tetragonal Sc2ZrPd (space group P4/mmm), (110) surface plane, 9.3 Å thick film by DFT-PBEsol -> work function 3.56 eV